tetragonal Li2InBr3 (P-4m2, #115) by r²SCAN+rVV10 => me* (∥ ab) 0.34 m_0, electron effective mass along c 0.70 m_0
rhombohedral NaSr3NbO6 (R-3c, #167) by r²SCAN shifted to the HSE06 gap => ordinary-ray index of refraction at a wavelength of 589 nm 1.97, refractive index at 589 nm for light polarized along c 1.96
trigonal Hf3IrCu2 (P-3m1, #164) by DFT-r2SCAN => lightness in the CIE L*a*b* color space 78, a* value 1, color parameter b* 13, colour coordinate C* (CIELAB) 13
rhombohedral NiIn2SnO6 (R3, #146) by r²SCAN+U => shortest Sn–O bond length 2.04 Å, shortest Ni–O bond length 2.07 Å, shortest In–O bond length 2.11 Å